compound & symmetry & case & expt. & method & remark & result \\
\hline
(001) B1 PbS surface & - & slab thickness = 14.7 Å & PbS (Fm-3m): electron affinity = 4.6 eV (300 K) & GGA-PBE & - & E$_{vac}$ − E$_{CBM}$ 3.5 eV \\
(010) Fe$_2$Co surface & Fmmm & slab thickness = 9.9 Å & - & GGA-PBEsol & - & surface energy per unit area 2.7 J/m2 \\
Ni3In2S2 & R-3m & neutral Ni vacancy, 28-atom cell & - & GGA-PBE & - & DOS within ~0.4 eV of E$_F$ 0.469 states/eV per atom \\
Hf$_2$TiSe$_6$ & R$\bar{3}$ & two-dimensional crystal, 1 ML & - & GGA-PBE & doubtful: it includes the strain energy of another functional's geometry & ΔH$_f$ -1.3 eV/atom \\
Cd₂AsBr & R3m, #160 & atomically thin sheet, layer count 4 & - & PBE+D3(BJ) & - & cleavage energy E$_{cl}$ 0.3 J/m2 \\
In4SbP3 & P-43m & - & - & MACE-MPA-0+D3(BJ) (machine-learned potential) & - & modulus of rigidity (Hill average) 23.36 GPa; isotropic Young's modulus in the Voigt–Reuss–Hill (VRH) scheme 62.46 GPa; maximum phonon frequency at Γ (simulation cell) 304.4 cm^-1; mixing enthalpy with respect to F$\bar{4}$3m InSb and F$\bar{4}$3m InP 34.11 meV per atom; polycrystalline Poisson's ratio ν (Hill average) 0.337; Vickers hardness (empirical model) 3.528 GPa \\
(11$\bar{2}$0) ordered Hg$_{0.5}$Zn$_{0.5}$Se$_{0.5}$Te$_{0.5}$ surface & P3m1 & slab thickness = 6.5 Å & - & HSE03 & - & VBM depth below vacuum 5.9 eV \\
CdI2-type PtSe$_2$ & - & neutral Se monovacancy, supercell size: 27 atoms, chemical potential limit: Pt-rich & - & GGA-PBEsol & doubtful: it includes the strain energy of another functional's geometry & formation energy E$_f$ 1.8 eV \\
Cd5SSe4 & Imm2 & (100) surface, 4.3 Å film & - & GGA-PBE & - & VBM depth below vacuum 5.8 eV \\
(010) AlNbO$_4$ surface & Cmmm & slab thickness = 9.7 Å & - & DFT-LDA & - & mean nearest-neighbour (NN) spacing 1.882 Å; height difference between the highest and lowest nuclei in the film 8.948 Å \\
Sn$_3$S$_2$Se$_4$ & Cm & - & - & DFT-LDA & - & hole conductivity effective mass (directional harmonic mean) 1.080 m₀ \\
SrMn$_2$P$_2$ & P$\bar{3}$m1 & - & - & GGA-PBEsol & - & volume per atom 17 Å^3/atom \\
InB$_5$N$_6$ & P31m & - & - & GGA-PBEsol & - & average electron effective mass 0.95 m₀ \\
Bi$_6$Te$_5$SSe$_3$ & - & two-dimensional crystal & - & GGA-PBE & - & calculated band-gap energy 1.0 eV \\
LiTiO$_2$ & I4$_1$/amd & neutral Li on the Ti site, relative to the pure elements, supercell of 32 atoms & - & PET-OMat-S (machine-learned potential) & - & formation energy E$_f$ 0.2 eV \\
HfZrSnSe$_6$ & P312 & two-dimensional crystal, 1 ML & - & optB88-vdW & - & E$_{vac}$ − E$_{CBM}$ 5.8 eV \\
(11$\bar{2}$0) ordered Ga$_{0.5}$Al$_{0.5}$As$_{0.5}$Sb$_{0.5}$ surface & P3m1 & slab thickness = 8.4 Å & - & HSE06 hybrid DFT & - & calculated band-gap energy 1.8 eV \\
HfNbCN & R3m & under +1.5% of biaxial strain in the (0001) plane & - & GGA-PBEsol & - & DOS within ~0.4 eV of E$_F$ 0.328 states/eV per atom \\
ordered Hf$_{0.8}$Ti$_{0.2}$Se$_2$ & C2/m & Hf-site Bi (site 2 of 2), x_Bi = 25% & - & r2SCAN meta-GGA & - & DOS within ~0.4 eV of E$_F$ 0.220 states/eV per atom \\
(10$\bar{1}$0) 4H-ZnS surface & P6$_3$mc & slab thickness = 10.0 Å & - & r2SCAN meta-GGA & doubtful: it includes the strain energy of another functional's geometry & surface energy per unit area 0.6 J/m2 \\
Cd₆TeSSe₄ & Cm, monoclinic & - & - & PET-MAD-S 1.6 (machine-learned potential) & - & ΔH$_f$ -0.7 eV/atom \\
SnPb$_3$Ge$_4$ & I$\bar{4}$2m & - & - & GGA-PBEsol & - & ΔH$_f$ 0.2 eV/atom \\
YNi$_2$B$_2$C & I4/mmm & - & - & PBE+rVV10L & doubtful: it includes the strain energy of another functional's geometry & ΔH$_f$ -0.5 eV/atom \\
In₂AsBr₃ & P4/mmm, tetragonal & - & - & WC & - & volume per atom 30 Å^3/atom \\